Computed values

Formula	Space group	System	Theory	E_f [eV/atom]	experimental value
As2Cs2Pd	#63	-	r²SCAN	-0.65	-
TiAl35As18P18	Pm	-	r2SCANh	-0.70	-
AlC2Nb4	#63	-	PBEsol	-0.52	-
AuTh4Se3	I4/mmm	-	r2SCAN+rVV10	-1.51	-
CsErZnSe3	Cmcm	-	r²SCAN	-1.66	-
1T-NbS2	-	-	r²SCAN	-1.17	NbS2 (phase not stated): formation enthalpy = -356 kJ/mol (298.15 K)
YNiIn	P-62m	-	r²SCAN	-0.55	-
CaIrP	#109	-	r²SCAN	-1.07	-
Sn2Ta	#70	-	PBEsol	-0.08	-
Ca3N4U	#139	-	HSE06	-1.39	-
TlCl2	I41/a	-	r2SCAN+rVV10	-1.04	-
perovskite O3SnSr	#62	-	PBEsol	-2.32	-
BaCuLaS3	#62	-	r2SCAN+rVV10	-2.02	-
BiIn(BO3)2	C2	-	HSE06	-1.93	-
O5TaTiTl	#62	-	HSE06	-2.65	-
MnO28Si8Ti7	#1	-	r2SCAN+U	-3.10	-
O6Sn3W	#15	-	r2SCAN+rVV10	-1.80	-
CuHoSTe	#156	-	r2SCAN+rVV10	-1.32	-
InO4Pa	#141	-	r2SCAN+rVV10	-3.02	-
L12 Fe3Ga	-	-	r²SCAN	-0.12	-
Ta3AlC2	P63/mmc	-	PBEsol	-0.64	-
BaPt	P63/mmc	-	rev-vdW-DF2	-0.83	-
melilite-type MnO7Si2Sr2	-	-	r²SCAN	-3.05	-
Bi2RuSc6	#189	-	r2SCAN+rVV10	-0.61	-
ScF3	Pm-3m	no spin	r2SCAN+rVV10	-4.27	ScF3 (Pm-3m): formation enthalpy = -1629.2 kJ/mol (298 K)
TiW	Fd-3m	-	r²SCAN	-0.02	-
gasparite-(La) (AsLaO4)	-	-	HSE06	-2.49	formation enthalpy = -1556.9 kJ/mol (298 K)
Ba2ZnN2	I4/mmm	-	r²SCAN	-0.61	-
IrO4Sn	#14	-	r²SCAN	-1.36	-
Mg3ScZn4	#123	-	r²SCAN	-0.19	-
AsN24Nb32	#123	spin-paired calculation	r²SCAN	-1.08	-
Cu3La3Mg	#63	-	r²SCAN	-0.14	-